Crystal  Symmetry  System  Theory  Remark  Result
V2CaO5  Pmmn  Sb atom occupying a Ca lattice site, site fraction 1/4  HSE  doubtful: the run may have ended in a false, metastable or unconverged electronic or spin state  calculated widest DOS gap near the Fermi level EF 2.420 eV; calculated energy separation between the highest filled and lowest empty states 0.000 eV; net μ_spin per cell 0.000 μB
Zn5MgSTe3Se2  Pm  -  HSE  -  calculated band gap 1.97 eV
AuSrP  Immm  -  r²SCAN  -  DOS near EF (about ±0.2 eV) 0.060 states/eV per atom
ZrAg2K2S4  C222  -  GGA-PBEsol  -  V/N 25.4 Å³/atom
Pt4Pd5In4  P-1  neutral Pd-on-Pt antisite (site 1 of 2), 26-atom cell  HSE  -  DOS near EF (about ±0.4 eV) 0.318 states/eV per atom
Sc10BC  C2/m  -  SOGGA  -  DOS near EF (about ±0.4 eV) 1.421 states/eV per atom
GaIn7Se7S  Pm  neutral In vacancy (site 6 of 7), supercell size: 32 atoms, reference: pure elements  rVV10  -  defect formation energy 2.24 eV
Ir3Ta2Mg2  R-3m  neutral Ir vacancy (11-fold site), calculated in a cell of 28 atoms  HISS  -  DOS near EF (about ±0.4 eV) 0.241 states/eV per atom
Cs2SrMnBr6  P-3m1  (10-10) surface, 20.0 Å film  SOGGA  doubtful: it includes the strain energy of another functional's geometry  surface formation energy 0.07 J/m2
Ni6HfSb  P4/mmm  -  HISS  -  DOS near EF (about ±0.4 eV) 0.324 states/eV per atom
tetragonal SrHfO3  I4/mcm  Rb substituting for Sr, 1 in 8  DFT-LDA  doubtful: it includes the strain energy of another functional's geometry  ΔE_sub 4.83 eV
AgAs2  P21/c  -  HSE  -  calculated minimum direct band gap 1.216 eV
Co3FeB4  Pm  neutral Fe vacancy, calculated in a cell of 32 atoms  r²SCAN  -  DOS near EF (about ±0.4 eV) 0.416 states/eV per atom; DOS spin polarization near EF -12.66 %; net μ_spin per cell 2.041 μB; largest atomic spin magnetic moment 1.746 μB
BiAuPdPt  F-43m  neutral Au vacancy, supercell size: 32 atoms, reference: pure elements  GGA-PBEsol  -  defect formation energy 0.78 eV
Ni2Pd5Co3  P3m1  -  DFT-LDA  -  DOS near EF (about ±0.4 eV) 1.281 states/eV per atom; DOS spin polarization near EF -56.66 %; largest atomic spin magnetic moment 1.925 μB
Bi3In3Se3S5  P1  -  r²SCAN  -  heat of formation -0.47 eV/atom